{"formula": "α-cristobalite SiO2(101) with 4.9 single silanols per nm²", "case": "reaction O-Si(OEt)3* + H2O2 → O-Si(OEt)2(OOH)* + EtOH (co-reactant's ligand exchange; following O-H* + Si(OEt)4 → O-Si(OEt)3* + EtOH; the grafted Si is bonded to one O of the surface), 1.63 nm² cell", "xc": "HSE06-D3(BJ)//r2SCAN+rVV10", "remark": "r2SCAN+rVV10 missed its lab check on barriers; a lower path may exist", "activation barrier (from the adsorbed state) [eV]": 1.22, "transition-state energy (relative to the separated reactants) [eV]": 0.60, "reverse barrier (from the adsorbed products) [eV]": 0.97, "overall barrier (largest rise from any state to a later one, desorption included) [eV]": 1.22}
{"formula": "otherwise clean Ge(001)-2x1 strained in plane by +1.5%", "case": "reaction SiH2Cl* → SiH2* + Cl* (decomposition of an adsorbed fragment; the group's Cl moves to a surface Ge atom that is three or more bonds from its site, and its Si atom bonds to a surface Ge atom that is two bonds from its site) at the two atoms of one dimer (Ge-SiH2Cl and Ge-Cl), surface cell area 2.64 nm²", "xc": "HSE06-D3(BJ)//r2SCAN+rVV10", "remark": "r2SCAN+rVV10 missed its lab check on barriers; a state with two lone dangling bonds may have a lower, spin-polarized form; may be too high, as neighbouring dimers tilt alike at a saddle", "activation barrier [eV]": 1.13, "reverse barrier [eV]": 0.67}